Simulation summary

crystal  symmetry  system  functional  result
Al2RhRu(110) surface  P4/mmm  4.2-Å-thick slab  PBE  surface energy γ 2.2 J/m²
CSnTi2 MAX phase  -  -  r2SCAN  average DOS within approximately ±0.4 eV of the Fermi level 0.451 states/eV per atom